Computed values

At the transition-state theory on rev-vdW-DF2//r2SCAN+rVV10 level, the reaction C4H11O3Si* + H2O → Si(nBu)(OH)3 + OH* at a full inhibitor layer of butyltrihydroxysilane (bound by Si(nBu)(OH)3 + OH* → SiC4H11O3* + H2O; 4.2 per nm²) on amorphous HfO2 with 6.7 OH per nm² (1.19 nm² cell, gas at 10 Pa) (remark: r2SCAN+rVV10 missed its lab check on layers' densities and losses; a higher saddle may lie on the way; a lower path may exist; one patch of a glass that a learned potential made; the loss may only thin the layer; the reference surface relaxed to a lower form) shows a log10 of the site-normalised net rate (s⁻¹) at 150 °C, parallel reactions not considered of -3.1, a log10 of the site-normalised net rate (s⁻¹) at 250 °C, parallel reactions not considered of -1.7, a log10 of the site-normalised net rate (s⁻¹) at 350 °C, parallel reactions not considered of -1.3 and a log10 of the site-normalised net rate (s⁻¹) at 450 °C, parallel reactions not considered of -1.0.
According to transition-state theory on rev-vdW-DF2//r2SCAN+rVV10, the reaction O-H* + Ru(acac)3 → O-Ru(acac)2* + Hacac (Ru(acac)3 = tris(acetylacetonato)ruthenium) at a full inhibitor layer of (dimethylamino)trimethylsilane (bound by SiMe3(NMe2) + H* → SiC3H9* + C2H7N; 0.7 per nm²) on model SiOCH: methylated a-SiO2, 2.8 Si-CH3 nm⁻², 1.4 OH nm⁻² (1.45 nm² periodic slab, gas held at 10 Pa) (remark: not checked against measurements; an unconfirmed saddle; crowded by its periodic images; one patch of a glass that a learned potential made; the separated products may be too high; the slab may have a lower form; with estimated vibrations) has a log10 of the site-normalised net rate (s⁻¹) at 150 °C, parallel reactions not considered of -15.0 and a log10 of the site-normalised net rate (s⁻¹) at 250 °C, parallel reactions not considered of -13.0.
According to transition-state theory on rev-vdW-DF2//r2SCAN+rVV10, the reaction CoCp(CO)2 → Co(CO)2* + C5H5* (CoCp(CO)2 = dicarbonyl(cyclopentadienyl)cobalt) on bare Cu(111) surface (0.88 nm² periodic slab, gas held at 10 Pa) (remark: this method missed its lab check on sticking probabilities; a lower path may exist; a structure isn't fully relaxed; its electronic state is in doubt; the path was followed in a higher electronic state; the product can fall back, so it assumes a further step that takes 1 s; the saddle may be that of another motion; with estimated vibrations) has a log10 of the site-normalised net rate (s⁻¹) at 150 °C, parallel reactions not considered of -5.7, a log10 of the site-normalised net rate (s⁻¹) at 250 °C, parallel reactions not considered of -7.1, a log10 of the site-normalised net rate (s⁻¹) at 350 °C, parallel reactions not considered of -8.1 and a log10 of the site-normalised net rate (s⁻¹) at 450 °C, parallel reactions not considered of -8.7.
At the transition-state theory on optB88-vdW//r2SCAN+rVV10 level, the reaction Mo(C6H6)2 → Mo(C6H6)* + C6H6* at a full inhibitor layer of butanethiol (bound by BuSH → C4H9S* + ½ H2; 6.1 per nm²) on bare W(110) (1.48 nm² cell, gas at 10 Pa) (remark: not checked against measurements; a structure isn't fully relaxed; from a constrained structure, not a true saddle; the final products' energy is unknown; the inhibitors move aside, over an unknown barrier; with estimated vibrations) shows a log10 of the site-normalised net rate (s⁻¹) at 150 °C, parallel reactions not considered of -103.1, a log10 of the site-normalised net rate (s⁻¹) at 250 °C, parallel reactions not considered of -83.7 and a log10 of the site-normalised net rate (s⁻¹) at 350 °C, parallel reactions not considered of -70.5.
According to transition-state theory on optB88-vdW//r2SCAN+rVV10, the reaction [C4H11Si]* + Ru(tmm)(CO)3 → [C4H11Si]Ru(tmm)(CO)2* + CO (Ru(tmm)(CO)3 = tricarbonyl(trimethylenemethane)ruthenium) at a full inhibitor layer of butylsilane (bound by SiH3(nBu) → SiC4H11* + ½ H2; 5.6 per nm²) on bare (100) face of TiN (1.78 nm² periodic slab, gas held at 10 Pa) (remark: not checked against measurements; from a constrained structure, not a true saddle; its electronic state is in doubt; other bonds change too; the final products' energy is unknown; with estimated vibrations) has a log10 of the site-normalised net rate (s⁻¹) at 150 °C, parallel reactions not considered of -79.2, a log10 of the site-normalised net rate (s⁻¹) at 250 °C, parallel reactions not considered of -64.5 and a log10 of the site-normalised net rate (s⁻¹) at 350 °C, parallel reactions not considered of -54.5.
At the transition-state theory on optB88-vdW//r2SCAN+rVV10 level, the reaction Cu(dmap)2 → C10H23CuN2O2* + H* (by C-H scission; Cu(dmap)2 = bis(1-dimethylamino-2-propoxo)copper) on bare Ru(0001) surface (1.57 nm² periodic slab, gas held at 10 Pa) (remark: r2SCAN+rVV10 missed its lab check on sticking probabilities; assumes that the H is carried off; other bonds change too; the adsorbed molecule has a nearly broken bond) shows a log10 of the site-normalised net rate (s⁻¹) at 150 °C, parallel reactions not considered of 3.7, a log10 of the site-normalised net rate (s⁻¹) at 250 °C, parallel reactions not considered of 4.1, a log10 of the site-normalised net rate (s⁻¹) at 350 °C, parallel reactions not considered of 4.1 and a log10 of the site-normalised net rate (s⁻¹) at 450 °C, parallel reactions not considered of 4.1.